Calculated properties

Formula; Space group; System; Functional; Remark; Result
monoclinic ZrO2; P21/c; La on Zr's site next to La on Zr's site, charge -1, spin 1/2, about C1 symmetry; r²SCAN on HSE06 geometries; this charge is never the stable one; "integrated spin density summed over all La sites 0.01 electrons; integrated spin density summed over all O sites 1.03 electrons; integrated spin density summed over all Zr sites -0.04 electrons"
a-In–Ga–Zn–O with cation ratio In:Ga:Zn = 5:1:6; -; "In atom (neighbours O at 2.09, 2.11, 2.25 and 2.26 Å; H at 1.82 Å; nearest metal Zn at 2.86 Å; 1.82 Å from the defect) at an O vacancy with one H 2.4 Å away (charge -1; as H on metal; the missing O was bonded to 1 In and 2 Zn; the metals nearest to the vacant site are Zn at 1.5 Å, Zn at 1.6 Å, In at 2.4 Å, Zn at 2.8 Å and Zn at 2.9 Å)"; LAK ΔSCF on r²SCAN geometries; "not checked against measurements; a learned potential made the glass; it may ionize in a larger cell; metals trap two of the electrons, and in HSE06 such forms are almost never as stable as charge +1; without the cell's charged background, about 0.2 eV higher per unit of positive charge"; In 3d core-level binding energy shift relative to the In average in the defect-free film 0.06 eV
the aqueous equilibrium [TeO(C2H4NO2)(OH)4]⁻ ⇌ [TeO2(C2H4NO2)(OH)3]²⁻ + H⁺; -; ligand, in any protonation state: glycinate; DLPNO-CCSD(T)/CBS//B3LYP-D4 plus ωB97M-V/SMD solvation with no outer waters and a literature proton hydration energy; "the same calculation in ωB97M-V/SMD missed its lab check; the method's mean absolute error on like measurements is 4.4 log units"; dissociation constant (pKa, 25 °C) 13.5
Al3InAs4; P-43m; Ta dopant on an In site, atomically ordered alloy, each species in equilibrium with its pure elemental phase; hybrid DFT (HSE06); "a hybrid suits this metal reservoir poorly; not checked against measurements"; "formation energy for EF in the middle of the band gap 2.21 eV; most stable charge state with the Fermi level at midgap 0.00 e; E_form at the VBM (q = +2) 0.86 eV; E_form at the VBM (q = +1) 1.26 eV; E_form at the VBM (q = 0) 2.21 eV"
Be-doped polar orthorhombic Hf0.5Zr0.5O2 (Pca2₁) with Be on 3.12% of cation sites and charge-compensating vacancies on 1.56% of O sites; -; epitaxial constraint: polar phase (001), biaxial strain -2%, orientation of lowest energy for this phase, 1 SQS, Zr16Hf15BeO63; r²SCAN+rVV10; -; "Q_Bader(Be), mean 1.76 e; Q_Bader(Hf), mean 2.73 e; Q_Bader(Zr), mean 2.69 e; Q_Bader(O), mean -1.36 e"
O-covered Mo(110) (2×1, 0.5 ML, threefold hollows); -; "band of the up-and-down vibration of H bonded to three Mo (mixed with the in-plane vibration of H bonded to three Mo; 2 modes per cell) at the reacting site after the step H2 → H* + H* (H2 dissociates at a bond to H), supercell cross-section 1.1 nm²"; r²SCAN+rVV10; "such values missed their lab check in r2SCAN+rVV10; the product may have lower forms"; "lowest harmonic frequency in the band 1327 1/cm; highest harmonic frequency in the band 1343 1/cm"
the reaction ZrCl* → Zr* + Cl* on Al-terminated D023-ZrAl3(110); -; -; rev-vdW-DF2; this method missed its lab check; forward activation barrier from the adsorbed reactant 1.24 eV
W (wolfram); Pm-3n; B_i migration, rate-limiting transition state for 3D diffusion, B adjacent to 5 W; DFT (r2SCAN); -; "d_min(B-W) 1.97 Å; distance between the B atom and the closest W site of the perfect lattice 1.44 Å; jump length of B 1.57 Å"
corundum (aluminium oxide); -; Y dopant on an Al site paired with an O monovacancy, M_tot = 0 μ_B at q = 0, M_tot = 1 μ_B at q = -1; HISS + one-dimensional multiphonon theory with HSE06 coupling; such values missed their lab check badly, and real capture can be far faster; direct NMP electron capture cross section, 300 K, charge state 0 9e-17 cm²
16-formula-unit rock-salt MgO cell with 2 Al on the Mg sublattice and 1 empty Mg site; -; stress-free I4/mmm structure, most stable ordering found, pseudocubic frame with a ≤ b ≤ c; DFT (LDA); the same calculation in PBEsol on the r2SCAN+rVV10 structure missed its lab check; "optical dielectric constant along the a axis 3.10; relative permittivity at optical frequencies for E ∥ b 3.08; optical permittivity ε∞ along c 3.08"
baddeleyite-type hafnium dioxide; -; Ir dopant on a Hf site, charge 0, spin 1/2, about C1 symmetry, nucleus: O with 1 Ir at 1.94 Å and 2 Hf at 2.06 to 2.16 Å, 1.94 Å from the atom with the most spin; hybrid DFT (HSE06); -; "¹⁷O A_iso -7.17 MHz; A_dip(¹⁷O) (A∥ = A_iso + 2A_dip) -13.7 MHz; ¹⁷O CQ -5.62 MHz; asymmetry parameter η 0.62; ∫(ρ↑ − ρ↓) dV over the atom's Voronoi cell 0.076 electrons; s-projected spin magnetization within the atom's PAW sphere 0.001 electrons"
amorphous In-Ga oxide (In:Ga = 1:5); -; "O atom (bonded to 1 In and 2 Ga; 3.09 Å from the defect) at an O vacancy (charge 0; the missing O was bonded to 4 Ga; nearest metals Ga at 1.9 Å, Ga at 1.9 Å, Ga at 2.4 Å, Ga at 2.8 Å and Ga at 3.1 Å)"; DFT (r2SCAN); "such values missed their lab check; a learned potential made the glass; includes a lasting rearrangement of the glass"; "¹⁷O quadrupolar coupling constant C_Q 5.07 MHz; electric field gradient asymmetry parameter 0.62"